crystal & case & method & remark & result \\
\hline
amorphous Ga-Zn-O with Ga:Zn = 1:1 & O atom (bonded to 3 Ga; 3.37 Å from the defect) at interstitial H (charge +1; as a hydroxyl; nearest metals Zn at 2.5 Å, Ga at 2.5 Å, Ga at 2.5 Å, Ga at 2.6 Å and Zn at 2.8 Å) & HSE06 on r²SCAN geometries & such values missed their lab check; a learned potential made the glass; includes a lasting rearrangement of the glass & C_Q(¹⁷O) 6.43 MHz \\
amorphous In-Zn-O with In:Zn = 1:2 & O atom (bonded to 4 Zn at 1.92 to 2.14 Å), undefected host, quenched structure no. 7 & r2SCAN & such values missed their lab check; a learned potential made the glass; the sign means little, as η is near 1 & C_Q(¹⁷O) 2.29 MHz; EFG asymmetry parameter η 1 \\
amorphous In-Zn-O with In:Zn = 5:1 & O atom (bonded to 4 In; 3.04 Å from the defect) at an O vacancy (charge +2; the missing O was bonded to 3 In; nearest metals In at 2.2 Å, In at 2.4 Å, In at 2.7 Å, Zn at 2.9 Å and In at 3.4 Å) & r2SCAN & such values missed their lab check; a learned potential made the glass & C_Q(¹⁷O) -1.88 MHz; EFG asymmetry parameter η 0.63 \\
amorphous In-Ga-Zn oxide (In:Ga:Zn = 1:4:1) & O atom (of a hydroxyl; neighbours Ga at 1.91 Å (which has 5 O), In at 2.22 Å (5 O), Ga at 2.30 Å (5 O); H at 1.022 Å; 1.02 Å from the defect) at interstitial H (charge +1; as a hydroxyl; nearest metals Ga at 2.3 Å, In at 2.5 Å, In at 2.5 Å, Ga at 2.6 Å and Ga at 2.8 Å) & HSE06 on r²SCAN geometries & such values missed their lab check; a learned potential made the glass; the sign means little, as η is near 1 & C_Q(¹⁷O) 3.20 MHz; EFG asymmetry parameter η 0.75 \\
amorphous Ga-Zn oxide (Ga:Zn = 1:2) & O atom (bonded to 1 Ga and 2 Zn at 1.84 to 1.92 Å), defect-free, quenched sample 6 & HSE06 on r²SCAN geometries & such values missed their lab check; a learned potential made the glass & C_Q(¹⁷O) 3.97 MHz \\
amorphous In-Ga oxide (In:Ga = 2:1) & O atom (bonded to 2 In and 1 Ga; 3.79 Å from the defect) at interstitial H (charge +1; as a hydroxyl; nearest metals In at 2.5 Å, In at 2.7 Å, In at 2.7 Å, In at 2.8 Å and In at 2.9 Å) & r2SCAN & such values missed their lab check; a learned potential made the glass & C_Q(¹⁷O) 5.44 MHz; EFG asymmetry parameter η 0.68 \\
amorphous Ga-Zn-O with Ga:Zn = 2:1 & O atom (bonded to 2 Ga and 1 Zn; to 3 Ga and 1 Zn without the defect; 1.94 Å from the defect) at an O vacancy (charge +2; the missing O was bonded to 2 Ga and 1 Zn; nearest metals Zn at 1.7 Å, Ga at 2.2 Å, Ga at 2.6 Å, Ga at 3.1 Å and Zn at 3.1 Å) & LAK on r²SCAN geometries & such values missed their lab check; a learned potential made the glass; includes a lasting rearrangement of the glass & C_Q(¹⁷O) 4.20 MHz \\
a-In–Ga–Zn–O with cation ratio In:Ga:Zn = 2:1:3 & O atom (bonded to 3 In and 1 Zn; 3.27 Å from the defect) at an O vacancy (charge 0; the missing O was bonded to 2 In and 2 Zn; nearest metals Zn at 1.4 Å, In at 1.8 Å, Zn at 1.9 Å, In at 2.5 Å and In at 3.5 Å) & LAK on r²SCAN geometries & such values missed their lab check; a learned potential made the glass & C_Q(¹⁷O) 1.23 MHz \\
amorphous In-Ga-Zn oxide (In:Ga:Zn = 4:2:3) & O atom (bonded to 2 In and 2 Zn; 2.53 Å from the defect) at an O vacancy holding one H (charge -1; as H on metal; the missing O was bonded to 3 In and 1 Zn; nearest metals In at 2.0 Å, In at 2.0 Å, Zn at 2.3 Å, In at 2.7 Å and Zn at 3.2 Å) & r2SCAN & such values missed their lab check; a learned potential made the glass; it may ionize in a larger cell; metals trap two of the electrons, and in HSE06 such forms are almost never as stable as charge +1 & C_Q(¹⁷O) -3.65 MHz; EFG asymmetry parameter η 0.63 \\
a-In–Ga–Zn–O with cation ratio In:Ga:Zn = 2:3:1 & O atom (bonded to 2 In and 2 Ga; 3.58 Å from the defect) at an O vacancy (charge +2; the missing O was bonded to 2 In and 2 Ga; nearest metals Ga at 2.1 Å, In at 2.3 Å, Ga at 2.4 Å, In at 2.7 Å and Ga at 3.3 Å) & HSE06 on r²SCAN geometries & such values missed their lab check; a learned potential made the glass & C_Q(¹⁷O) 1.93 MHz \\
amorphous In-Ga-O with In:Ga = 1:5 & O atom (bonded to 1 In and 3 Ga; to 1 In and 2 Ga without the defect; 2.70 Å from the defect) at an O vacancy with two H 3.9 and 4.1 Å away (charge 0; as two H on metals; the missing O was bonded to 3 Ga; the metals nearest to the vacant site are Ga at 2.1 Å, Ga at 2.1 Å, Ga at 2.8 Å, Ga at 2.9 Å and Ga at 2.9 Å) & HSE06 on r²SCAN geometries & such values missed their lab check; a learned potential made the glass; includes a lasting rearrangement of the glass & C_Q(¹⁷O) 2.23 MHz \\
amorphous In-Zn-O with In:Zn = 1:3 & O atom (bonded to 2 In and 2 Zn at 1.96 to 2.16 Å), undefected host, quenched structure no. 7 & HSE06 on r²SCAN geometries & such values missed their lab check; a learned potential made the glass & C_Q(¹⁷O) 1.93 MHz \\